{"compound": "clean RuAl(110)", "system": "surface Ru atom (bonded to 6 Al and 4 Ru, and to C and S of the adsorbate; level with the adsorbate-free surface's top heavy atom) beside intact adsorbed COS, coverage 1.00 per nm²", "method": "r²SCAN ΔSCF on r²SCAN+rVV10 geometries", "remark": "its lab check passed, but had no case like this; its calibration, in a metal, may not carry over; at best metastable, as a reacted form is lower", "Fermi-referenced Ru 3d5/2 XPS binding energy calibrated to a single measured peak [eV]": 278.94}
{"compound": "clean Ru(0001) surface", "system": "surface Ru atom (bonded to H and 9 Ru, and to As of the adsorbate; 0.1 Å above the adsorbate-free surface's top heavy atom; one of 3 alike) beside reacted AsH3 (split into As (on Ru) and 3 × H (on Ru)), coverage 0.99 per nm²", "method": "RPBE ΔSCF on r²SCAN+rVV10 geometries", "remark": "its lab check passed, but had no case like this; other products may be lower", "Fermi-referenced Ru 3d5/2 XPS binding energy calibrated to a single measured peak [eV]": 279.72, "Ru 3d5/2 chemical shift referenced to the substrate's own Ru 3d5/2 line [eV]": -0.28}